With ωB97M-V/C-PCM//B3LYP-D4, we obtain for the cleavage of the Hf–O bond of the hafnium silicate cluster model Hf(OH)3-OSi(OH)3 by HF2⁻ in water (3 additional explicit waters, etchant concentration 1 mol/L, via initial coordination of the entering group to the metal) (remark: this method missed its lab check; rough, as its top isn't a saddle; the metal has fewer neighbors than in many solids, so may react far more easily than its film; the metal may hold too few waters; ωB97M-V's barriers on metals are below measured ones; forms with a further bridge, which can be much lower, were left out) a ΔG‡(25 °C, largest rise from reactants or any earlier minimum) of 80.9 kJ/mol and a log10 of the per-bond transition state theory rate in s⁻¹ at 25 °C in 1 M etchant of -1.4.

With PBE0-D3(BJ)/SMD//B3LYP-D4, we obtain for the aqueous cleavage of the Y-O bond of YCl2(H2O)-OY(OH)2(H2O) (a cluster model of Y2O3) by HCl (3 further explicit waters, etchant at 1 mol/L, its parts already together, an alternative to the lowest path found, a path on which the metal first binds the new group) (remark: this method missed its lab check; the metal has fewer neighbors than in many solids, so may react far more easily than its film; the metal may hold too few waters; ωB97M-V's barriers on metals are below measured ones; forms with a further bridge, which can be much lower, were left out) a ΔG‡(25 °C, largest rise from reactants or any earlier minimum) of 52.3 kJ/mol.

Calculations on the oxidation by aqueous H2O2 of the Si-Si bond at a (100)-like Si(OH)2-Si edge site of the H-terminated Si10 cage model of silicon (stepwise oxidation mechanism, 3 additional explicit waters, etchant concentration 1 mol/L) with r2SCAN-D4/SMD//B3LYP-D4 (remark: this method missed its lab check) yield a ΔG‡(25 °C, largest rise from reactants or any earlier minimum) of 53.5 kJ/mol and a log10 of the per-bond transition state theory rate in s⁻¹ at 25 °C in 1 M etchant of 3.4.

With ωB97M-V/C-PCM//B3LYP-D4, we obtain for aqueous Si–O hydrolysis (cluster: Si(OSiH3)2(OH)-OSiH3, model for: SiO2, reagent: H2O, assisting species: H2SO4) (explicit solvation by 3 extra waters, 1 molar etchant in preassociated form, associative channel, distinct from the lowest channel identified) (remark: this method missed its lab check) a ΔG‡(25 °C, largest rise from reactants or any earlier minimum) of 76.9 kJ/mol.

With ωB97M-V/SMD//B3LYP-D4, we obtain for the breaking of the Si-Sn bond in a cluster model of SiGeSn, Si(OH)3-SnH3, on reaction with HF2⁻ in the aqueous phase (3 extra explicit H2O, [etchant] = 1 M, associative pathway) (remark: this method missed its lab check) a ΔG‡(25 °C, largest rise from reactants or any earlier minimum) of 38.5 kJ/mol, a log10 of the per-bond transition state theory rate in s⁻¹ at 25 °C in 1 M etchant of 6.0 and a log_10 of the second-order transition-state theory rate constant per bond in M⁻¹ s⁻¹ (25 °C, dilute limit) of 6.0.

Calculations on the aqueous cleavage of the Si-B bond of SiH2(OH)-BH3⁻ (a cluster model of boron-doped silicon) by HF (3 additional explicit water molecules, 1 M etchant, direct pathway without adduct formation) with ωB97M-V/SMD//B3LYP-D4 (remark: this method missed its lab check) yield a ΔG‡(25 °C, largest rise from reactants or any earlier minimum) of 79.5 kJ/mol, a log10 of the per-bond transition state theory rate in s⁻¹ at 25 °C in 1 M etchant of -1.1 and a log_10 of the second-order transition-state theory rate constant per bond in M⁻¹ s⁻¹ (25 °C, dilute limit) of -1.1.

With DLPNO-CCSD(T)/CBS//B3LYP-D4 plus ωB97M-V/SMD solvation, we obtain for the aqueous cleavage of the B-O bond of B(OH)2-OB(OH)2 (a cluster model of B2O3) by water (3 further explicit waters, in pure water, associative path) (remark: this method missed its lab check) a ΔG‡(25 °C, largest rise from reactants or any earlier minimum) of 54.6 kJ/mol and a base-10 logarithm of the per-bond Eyring rate (s⁻¹) in neat water at 25 °C of 3.2.

Calculations on aqueous-phase oxidation by H2O2 of the Si-H bond in silicon modeled as a Si(SiH3)F2-H cluster (stepwise oxidation mechanism, 3 additional explicit waters, etchant concentration 1 mol/L) with PBE0-D3(BJ)/SMD//B3LYP-D4 (remark: this method missed its lab check) yield a ΔG‡(25 °C, largest rise from reactants or any earlier minimum) of 73.9 kJ/mol and a log10 of the per-bond transition state theory rate in s⁻¹ at 25 °C in 1 M etchant of -0.2.

With PBE0-D3(BJ)/SMD//B3LYP-D4, we obtain for H3O⁺-assisted cleavage of the Si–N bond by HF in water for the Si(NH2)3-N(CH3)SiH3 cluster model of SiCN (explicit solvation by 3 extra waters, 1 molar etchant in preassociated form, associative channel, distinct from the lowest channel identified) (remark: this method missed its lab check; ωB97M-V's Si-N barriers are far below those from measured etch rates) a ΔG‡(25 °C, largest rise from reactants or any earlier minimum) of 43.1 kJ/mol.

Calculations on the breaking of the Si-O bond in a cluster model of SiO2, SiF3-OSi(OH)3, on reaction with HF2⁻ in the aqueous phase (3 extra explicit H2O, [etchant] = 1 M, associative pathway) with PBE0-D3(BJ)/SMD//B3LYP-D4 (remark: this method missed its lab check) yield a ΔG‡(25 °C, largest rise from reactants or any earlier minimum) of 33.5 kJ/mol and a log10 of the per-bond transition state theory rate in s⁻¹ at 25 °C in 1 M etchant of 6.9.

With ωB97M-V/SMD//B3LYP-D4, we obtain for the aqueous-phase reaction of F⁻ with Si(OH)F2-SiH3 (Si cluster model) that breaks the Si-Si bond (3 extra explicit H2O, [etchant] = 1 M, associative pathway) (remark: this method missed its lab check) a ΔG‡(25 °C, largest rise from reactants or any earlier minimum) of 71.7 kJ/mol, a log10 of the per-bond transition state theory rate in s⁻¹ at 25 °C in 1 M etchant of 0.2 and a log_10 of the second-order transition-state theory rate constant per bond in M⁻¹ s⁻¹ (25 °C, dilute limit) of 2.1.

Calculations on H3O⁺-assisted cleavage of the Y–O bond by HF in water for the Y(OH)F(H2O)-OY(OH)2(H2O) cluster model of Y2O3 (pathway with the new ligand coordinating to the metal first, 3 additional explicit waters, preformed etchant complex at 1 mol/L) with ωB97M-V/SMD//B3LYP-D4 (remark: this method missed its lab check; rough, as its top isn't a saddle; the metal has fewer neighbors than in many solids, so may react far more easily than its film; the metal may hold too few waters; ωB97M-V's barriers on metals are below measured ones; forms with a further bridge, which can be much lower, were left out) yield a ΔG‡(25 °C, largest rise from reactants or any earlier minimum) of 53.1 kJ/mol and a common logarithm of the transition-state theory (TST) rate per bond per second with 1 molar pre-associated etchant at 25 °C of 3.5.

Calculations on the GeH(GeH3)(SiH3)-GeH3/HF2⁻ etch reaction (SiGe cluster model, Ge-Ge bond breaking, aqueous) (3 additional explicit H₂O, etchant at 1 mol L⁻¹, alternative pathway (direct, no adduct) rather than the lowest found) with PBE0-D3(BJ)/SMD//B3LYP-D4 (remark: this method missed its lab check; ωB97M-V's barriers for Ge and SiGe are far above those from measured etch rates) yield a ΔG‡(25 °C, largest rise from reactants or any earlier minimum) of 169.8 kJ/mol.

Calculations on the aqueous cleavage of the Si-Si bond of SiH2(OH)-SiF3 (a cluster model of silicon) by OH⁻ (3 further explicit waters, etchant at 1 mol/L, an alternative to the lowest path found, direct path with no adduct) with r2SCAN-D4/SMD//B3LYP-D4 (remark: this method missed its lab check) yield a ΔG‡(25 °C, largest rise from reactants or any earlier minimum) of 50.2 kJ/mol.

With DLPNO-CCSD(T)/CBS//B3LYP-D4 plus ωB97M-V/SMD solvation, we obtain for the aqueous cleavage of the Si-H bond of Si(OSiH3)(SiH3)(OH)-H (a cluster model of silicon with oxygen) by HF2⁻ (3 extra explicit H2O, [etchant] = 1 M, associative pathway) (remark: this method missed its lab check) a ΔG‡(25 °C, largest rise from reactants or any earlier minimum) of 50.2 kJ/mol and a log10 of the per-bond transition state theory rate in s⁻¹ at 25 °C in 1 M etchant of 4.0.

Calculations on aqueous Si–O hydrolysis (cluster: Si(OSiH3)2(OCH3)-OSiH3, model for: SiO2, reagent: H2O, assisting species: H3PO4) (3 extra explicit H2O, [etchant] = 1 M, associative pathway) with ωB97M-V/SMD//B3LYP-D4 (remark: this method missed its lab check) yield a ΔG‡(25 °C, largest rise from reactants or any earlier minimum) of 104.3 kJ/mol, a log10 of the per-bond transition state theory rate in s⁻¹ at 25 °C in 1 M etchant of -5.5 and a log_10 of the second-order transition-state theory rate constant per bond in M⁻¹ s⁻¹ (25 °C, dilute limit) of -5.5.